Computed values

HSE run on (010)-oriented Hf2 O8 Ti1 W1 surface (space group No. 35), 10.1 Å film (remark: doubtful: it includes the strain energy of another functional's geometry) finished: E_surf = 0.8 J/m^2
r²SCAN run on Mg2Rh2Si (space group P4/mbm), (100) surface, 12.1 Å film finished: E_surf = 2.0 J/m^2
HSE12 run on CuAlSe2 (space group P42/m), (101) surface, 4.2 Å film (remark: doubtful: it includes the strain energy of another functional's geometry) finished: E_surf = 0.4 J/m^2
GGA-PBEsol run on La8Ir3 (space group R-3), (0001) surface, 12.2 Å film finished: E_surf = 0.8 J/m^2
PET-MAD-S 1.6 (machine-learned potential) run on (010)-oriented Al1 Sb1 surface (space group No. 8), 6.4 Å film finished: E_surf = 0.3 J/m^2
optB88-vdW run on (010)-oriented Al1 Ge1 Pt4 Sc2 surface (space group No. 38), 3.5 Å film (remark: doubtful: it includes the strain energy of another functional's geometry) finished: E_surf = 1.7 J/m^2
r2SCAN+SOC run on (100)-oriented Cd1 Zr1 surface (space group No. 129), 9.2 Å film finished: E_surf = 1.5 J/m^2
r²SCAN run on (001)-oriented Pb1 S2 Se1 Sn2 surface (space group No. 36), 8.8 Å film (remark: doubtful: it includes the strain energy of another functional's geometry) finished: E_surf = 0.1 J/m^2